First-principles data

When the (1 1 0) face of lead zirconium fluoride PbZrF$_{6}$ in Cmme (slab thickness = 15.6 Å) is calculated with HSE06, the electron affinity is 2.77 eV.